Computed values

At the PBEsol + Landauer transport level, the Σ11 (113)/[1-10] symmetrical tilt grain boundary in fcc silver (remark: the same calculation in r2SCAN missed its lab check) shows a specific resistance of 0.0685 fΩ m², a mean electron reflection probability of 5.62 % and a Landauer conductance per area of 0.8206 ×10¹⁵ S/m².
According to r²SCAN + Landauer transport, the hcp Ru(0001) / 2 atomic planes of bcc Ta(110) / hcp Ru(0001) junction (bottom/middle/top, surface cell ratio 11:9:11, ε_max = 0.1%, in-plane rotation of close-packed rows between adjacent crystals 5° (lower interface), 5° (upper interface)) (remark: this method missed its lab check on sharp joins of pure metals; an idealized interface) has a specific resistance of 1.37 fΩ m², a mean electron reflection probability of 69.8 % and a Landauer conductance per area of 0.5097 ×10¹⁵ S/m².
According to PBEsol + Landauer transport, the Ti-terminated C49 TiSi2(010) / 4 atomic planes of hcp Ru(0001) / Ti-terminated C49 TiSi2(010) junction (listed from the bottom up, matched at 6:12:6 surface cells, strained by up to 2.4%, each crystal's close-packed rows turned from the last one's by 13° then 13°) (remark: the same calculation in r2SCAN missed its lab check on sharp joins of pure metals; an idealized interface) has a specific resistance of 10.7 fΩ m², a mean electron reflection probability of 71.0 % and a Landauer conductance per area of 0.06621 ×10¹⁵ S/m².
At the r²SCAN + Landauer transport level, the hcp Ru(0001) / 14.3 O atoms per nm² / CsCl-type RuAl(110) junction (bottom-up layer order, 15:8 surface-cell ratio, up to 2% applied strain, close-packed rows parallel) (remark: this method missed its lab check on sharp joins of pure metals; an idealized interface; may not be converged; it has moments that may be an artifact; a lower structure may exist) shows a specific resistance of 2.39 fΩ m², a mean electron reflection probability (incident from the lower Ru) of 80.4 %, a mean electron reflection probability (incident from the upper RuAl) of 75.9 % and a Landauer conductance per area of 0.3263 ×10¹⁵ S/m².
At the LAK + Landauer transport level, the fcc Cu(111) / fcc Rh(111) junction (the lowest in energy of 3 small samples, listed from the bottom up, matched at 13:12 surface cells, strained by up to 1.1%, each crystal's close-packed rows turned from the last one's by 16°, with about 50% of the atoms exchanged at random between the two interfacial planes) (remark: the same calculation in r2SCAN missed its lab check on sharp joins of pure metals; the mixing is imposed, and needn't be stable) shows a specific resistance of 0.704 fΩ m², a mean electron reflection probability (incident from the lower Cu) of 34.6 %, a mean electron reflection probability (incident from the upper Rh) of 67.9 % and a Landauer conductance per area of 0.7284 ×10¹⁵ S/m².
At the r²SCAN + Landauer transport level, the asymmetric 37° (-1 -1 2 1)/(-1 1 0 0) grain boundary in hcp Ru (remark: this method missed its lab check) shows a specific resistance of 0.859 fΩ m², a mean electron reflection probability (incident from the (-1 -1 2 1) grain) of 57.9 %, a mean electron reflection probability (incident from the (-1 1 0 0) grain) of 54.2 % and a Landauer conductance per area of 0.6527 ×10¹⁵ S/m².
According to r²SCAN + Landauer transport, the fcc Rh(111) / 2 atomic planes of bcc Ta(110) / fcc Rh(111) junction (listed from the bottom up, matched at 11:9:11 surface cells, strained by up to 0.4%, each crystal's close-packed rows turned from the last one's by 5° then 5°, the two leads aligned) (remark: this method missed its lab check on sharp joins of pure metals; an idealized interface; it has moments that may be an artifact) has a specific resistance of 1.49 fΩ m², a mean electron reflection probability of 76.7 % and a Landauer conductance per area of 0.5145 ×10¹⁵ S/m².
According to PBEsol + spin-orbit coupling + Landauer transport, the Σ57 (774)[1-10] symmetric tilt grain boundary in bcc W (remark: the same calculation in r2SCAN missed its lab check) has a specific resistance of 1.62 fΩ m², a mean electron reflection probability of 55.9 % and a Landauer conductance per area of 0.3457 ×10¹⁵ S/m².